{"formula": "wet-etch step in which aqueous HF₂⁻ breaks the Ge-Si bond of the SiGe cluster model GeH(SiH₃)₂-SiH₃", "case": "extra explicit H2O: 3, etchant: 1 mol/L, pathway: direct, no adduct", "xc": "ωB97M-V/SMD//B3LYP-D4", "remark": "this method missed its lab check", "G(reactant complex) − G(separated reactants) at 25 °C [kJ mol⁻¹]": 30.2, "Gibbs energy of the transition state relative to the separated reactants (Si-F forms, Ge-F forms, Ge-Si breaks and H transfer, 25 °C) [kJ/mol]": 167.3, "Gibbs energy ΔG of the post-reactive complex relative to the reactants at infinite separation (25 °C) [kJ mol⁻¹]": 25.6}
{"formula": "hydroxylated monoclinic ZrO2(-111), with 4.5 bridging OH per nm²", "case": "reaction O-H* + MoO2Cl2 → O-MoO2Cl* + HCl at a full inhibitor layer of butanethiol (bound by BuSH + OH* → C4H9S* + H2O; 3.0 per nm²), less one molecule per cell,, 1.33 nm² cell", "xc": "HSE06-D3(BJ)//r2SCAN+rVV10", "remark": "not checked against measurements; from a constrained structure, not a true saddle; the products lie above the transition state", "transition-state energy relative to the separated reactants [eV]": -1.12, "inhibitor-induced shift in transition-state energy (inhibited minus uninhibited surface, each at its best site) [eV]": 1.21}
{"formula": "Al(C₂H₅)₂(CH₃)/Al₃Ta(110) (Al-terminated)", "xc": "rev-vdW-DF2", "shortest adsorbate-surface Al-Al bond length [Å]": 2.61, "closest Al(ads)–Ta(surf) contact [Å]": 2.79, "closest C(ads)–Al(surf) contact [Å]": 2.13, "max. Al-C bond length (adsorbate) [Å]": 2.44, "r_max(C–C), adsorbate-internal bonds [Å]": 1.54}
{"formula": "Zr₂Ni₃Si₄", "sg": "Cmce, No. 64", "case": "at the r2SCAN equilibrium geometry, lattice constants ordered a < c < b", "xc": "LAK", "specific Sharvin conductance, (001) plane [×10¹⁵ S/m²]": 0.373, "specific Sharvin conductance, (100) plane [×10¹⁵ S/m²]": 0.436, "specific Sharvin conductance, (010) plane [×10¹⁵ S/m²]": 0.236, "specific Sharvin conductance, (110) plane [×10¹⁵ S/m²]": 0.424, "specific Sharvin conductance, (101) plane [×10¹⁵ S/m²]": 0.413, "specific Sharvin conductance, (011) plane [×10¹⁵ S/m²]": 0.355}